First-principles data

1. V<sub>3</sub>Co<sub>20</sub>B<sub>6</sub> (110) (No. 225), V<sub>3</sub>Co<sub>6</sub>B<sub>2</sub> termination above Co and, on the other side, Co termination above 4 Co: r2SCAN average surface energy of the two slab faces 2.82 J/m2, directionally averaged mean tensile surface stress f 1.7 N/m
2. BaZn(CO<sub>3</sub>)F<sub>2</sub> (0001) (No. 176), ZnCO<sub>3</sub> termination above F and, on the other side, F termination above Ba: r2SCAN average surface energy of the two slab faces 0.51 J/m2, filled surface-state level above E<sub>v</sub> 0.17 eV, directionally averaged mean tensile surface stress f 1.1 N/m
3. La<sub>2</sub>CuS<sub>4</sub> (001) (No. 14), S termination above Cu and, on the other side, S termination above S and La: r2SCAN average surface energy of the two slab faces 0.66 J/m2, directionally averaged mean tensile surface stress f 0.5 N/m
4. FePd7 (I4/mmm), (101) surface, ending in Pd over Pd, Pd, Pd, Pd, Pd and Fe and, on the other side, ending in Pd over Fe: r2SCAN average surface energy of the two slab faces 1.89 J/m2, directionally averaged mean tensile surface stress f 1.8 N/m
5. Ca5Si2O8(CO3) (P21/c), (100) surface, ending in 2 O over Ca and, on the other side, ending in O over C: r2SCAN average surface energy of the two slab faces 0.87 J/m2, filled surface-state level above E<sub>v</sub> 0.75 eV, empty surface state depth below E<sub>C</sub> 0.45 eV, directionally averaged mean tensile surface stress f 0.6 N/m
6. YRh<sub>2</sub>GeSi (103) (No. 107), Rh termination above Si and, on the other side, Rh termination above Ge: r2SCAN average surface energy of the two slab faces 1.55 J/m2, directionally averaged mean tensile surface stress f 0.1 N/m
7. Heusler TbAg2In, (111) facet, top layer a half layer of Ag, then In and, on the other side, top layer a half layer of Ag, then Tb: r2SCAN average surface energy of the two slab faces 1.24 J/m2, directionally averaged mean tensile surface stress f 1.3 N/m
8. Cr<sub>3</sub>PdN (100) (No. 115), CrPd termination above Cr<sub>2</sub>N and, on the other side, Cr<sub>2</sub>N termination above CrPd: r2SCAN average surface energy of the two slab faces 1.69 J/m2, directionally averaged mean tensile surface stress f 1.9 N/m